Simulation summary

| compound | space group | functional | surface energy γ [J m-2] |
|---|---|---|---|
| La5As4Te (011) | Immm, no. 71 | r2SCAN+rVV10 | 0.94 |
| Zr5Mg2O12 (111) | P1, no. 1 | r2SCAN | 1.13 |